DFT results

Task: estimate the r2SCAN result for tetragonal F10Hg4Sr (I4/m, No. 87).
Answer: electron effective mass in the ab plane 0.41 m₀ and c-axis electron effective mass 0.40 m₀

Task: estimate the r2SCAN+rVV10 result for rhombohedral AlAsO3 (R-3, No. 148).
Answer: electron effective mass in the ab plane 1.2 m₀ and c-axis electron effective mass 2.8 m₀

Task: estimate the r2SCAN+rVV10 result for Tl3CeY2Se6 (C2/m).
Answer: effective electron mass at 4° to the a* axis 5.3 m₀, effective mass m_n* for electrons 4° away from the c axis 7.5 m₀ and electron effective mass m_e* along the b direction 9.7 m₀

Q: What does r2SCAN give for monoclinic Li2PuS4Sc (P2/m, No. 10)?
A: The effective mass m_n* for electrons 4° away from the c axis is 4.3 m₀, the electron effective mass m_e* along the b direction is 7.7 m₀ and the effective electron mass at 4° to the a* axis is 29 m₀.